Formula; Symmetry; Theory; R at λ = 450 nm [%]; R at λ = 550 nm [%]; R at λ = 633 nm [%]; R at λ = 650 nm [%]
tetragonal lanthanum palladium zinc germanide (La2Pd3ZnGe4); P-4m2; r2SCAN; 45; 48; 46; 46
monoclinic strontium lanthanum yttrium selenide (SrLa2YSe4); P2/m; r2SCAN+rVV10; 6; 23; 29; 31